| crystal | symmetry | system | theory | remark | calculated Eg^dir [eV] | experimental value |
|---|---|---|---|---|---|---|
| monoclinic RuPSe | P21/c | - | sX-LDA | - | 1.194 | - |
| tetragonal FrNa2SbS4 | I-42m | - | r2SCAN+rVV10 | - | 2.787 | - |
| monoclinic Hf3TiS5Se3 | Cm | 2D form, thickness of 2 layers | HSEsol | - | 1.098 | - |
| orthorhombic HgNO3I | Pnma | 2D form, 1L nanosheet | HSE06+D3 | - | 4.111 | - |
| (100) orthorhombic Cd2HgS2Se surface | Cmc21 | t_film = 12.6 Å | HSE06 | - | 1.937 | - |
| (11-20) trigonal LaAuAsH surface | P3m1 | t_film = 8.7 Å | r2SCAN | - | 0.914 | - |
| CoPS | P21/c | (010) surface, 13.4 Å film | HISS | - | 1.404 | - |
| monoclinic CsAg3Se2 | C2/m | - | sX-LDA | - | 0.863 | - |
| rutile SnO2 | P42/mnm | - | r2SCAN | - | 1.732 | band gap 3.6 eV (n-type) |
| tetragonal Mg2CdZnSe4 | I-42m | - | PBEsol | - | 1.589 | - |
| PbSnS2 | Pmmn | (100) surface, 8.2 Å film | r2SCAN | - | 1.325 | - |
| orthorhombic ZnInNO | Pca21 | - | PBEsol | doubtful: the gap is so narrow that the bands may be crossed or inverted | 0.130 | - |